Calculated properties

r2SCAN molecular dynamics predicts that the recoil ejection of AlCl from the surface of initially bare Al(110), then modified (added Cl: 13.3 per nm²) (kick along the outward normal to the group fragment of 1 Al and 1 Cl as a whole with ligands that it shared with its neighbours, which has 6 Al-Al and 1 Cl-Al bonds to the surface and whose Al lies 5.69 Å below the highest atom, 0.90 nm² cell at 0 K, one trajectory after a recoil of 6.039 eV, the departing fragment being the kicked atoms with any ligands that hung on them, less any that have broken away) (remark: may be off, as the trajectory didn't conserve energy well) has a magnetic moment within the departing fragment's atomic spheres at 643.1 fs of 0.00 μ_B, a magnetic moment within the departing fragment's atomic spheres at 767.77 fs of 0.00 μ_B, a magnetic moment within the departing fragment's atomic spheres at 892.43 fs of 0.00 μ_B, a magnetic moment within the departing fragment's atomic spheres at 1013.2 fs of 0.00 μ_B, a magnetic moment within the departing fragment's atomic spheres at 1017.1 fs of 0.00 μ_B and a magnetic moment within the departing fragment's atomic spheres at 1032.68 fs of 0.00 μ_B.

r2SCAN molecular dynamics predicts that the recoil ejection of HfF from the surface of initially bare amorphous HfO2, then modified (O replaced by 2 F: 10.0 per nm²) (kick along the outward normal to the group HfF as a whole with ligands that it shared with its neighbours, which has 3 Hf-O, 2 Hf-F and 1 F-Hf bonds to the surface and whose Hf lies 3.39 Å below the highest atom, 1.19 nm² cell at 0 K, one trajectory after a recoil of 18.36 eV, the departing fragment being the kicked atoms with any ligands that hung on them, less any that have broken away) (remark: may be off, as the trajectory didn't conserve energy well; a learned potential made the glass) has a magnetic moment within the departing fragment's atomic spheres at 13.82 fs of 0.00 μ_B, a magnetic moment within the departing fragment's atomic spheres at 25.42 fs of 0.00 μ_B, a magnetic moment within the departing fragment's atomic spheres at 41.31 fs of 0.00 μ_B, a magnetic moment within the departing fragment's atomic spheres at 60.59 fs of 0.00 μ_B, a magnetic moment within the departing fragment's atomic spheres at 80.94 fs of 0.00 μ_B and a magnetic moment within the departing fragment's atomic spheres at 102.47 fs of 0.00 μ_B.

r2SCAN molecular dynamics gives the recoil ejection of Si(OH) from the surface of α-quartz SiO2(10-10) with 7.6 vicinal silanols per nm² (Si(OH) given 26.13 eV along the outward surface normal as one unit, bound by 3 Si-O bonds, Si 1.35 Å beneath the top atom, 1.31 nm² cell, T = 0 K, one MD run, leaving fragment counted as the kicked atoms and any ligands that stayed on them, without those that detached) a magnetic moment within the departing fragment's atomic spheres at 5.13 fs of 0.00 μ_B, a magnetic moment within the departing fragment's atomic spheres at 10.42 fs of 0.00 μ_B, a magnetic moment within the departing fragment's atomic spheres at 17.06 fs of 0.23 μ_B, a magnetic moment within the departing fragment's atomic spheres at 23.34 fs of 0.33 μ_B, a magnetic moment within the departing fragment's atomic spheres at 32.02 fs of 0.36 μ_B and a magnetic moment within the departing fragment's atomic spheres at 42.38 fs of 0.38 μ_B.

r2SCAN molecular dynamics predicts that the recoil ejection of InCl from the surface of a-InGaZnO₄ with OH (reconstructed), OH → Cl at 3.4 nm⁻² (InCl given 14.02 eV along the outward surface normal as one unit, bound by 4 In-O bonds, In 1.89 Å beneath the top atom, 1.16 nm² cell, T = 0 K, one MD run, leaving fragment counted as the kicked atoms and any ligands that stayed on them, without those that detached) (remark: a learned potential made the glass) has a magnetic moment within the departing fragment's atomic spheres at 122.8 fs of 0.41 μ_B, a magnetic moment within the departing fragment's atomic spheres at 157.3 fs of 0.46 μ_B and a magnetic moment within the departing fragment's atomic spheres at 196.3 fs of 0.43 μ_B.